Computed values

HSE06 hybrid DFT run on K2Pt4SeS5 [Cm, No. 8], constrained to the Rb2Pt4SeS5 lattice finished: average nearest-neighbor distance = 2.531 Å, average of the 6 shortest interatomic distances from the K site = 3.512 Å
r2SCAN meta-GGA run on Rb2SiSb2 [Ibam, No. 72], +1% biaxial strain in (010), no Poisson relaxation finished: calculated energy gap = 0.85 eV
SevenNet-0 (machine-learned potential) run on CsScHgF6 [P312, No. 149] finished: elastic stiffness c44 = 8.61 GPa, Poisson's ratio (Hill) = 0.338, isotropic aggregate VP = 2.838 km s⁻¹, polycrystalline transverse sound velocity = 1.405 km s⁻¹, θD from the mean sound velocity = 167.4 K
DFT (PBEsol) run on CaCd5Se6 [C2/m] finished: calculated energy gap = 0.26 eV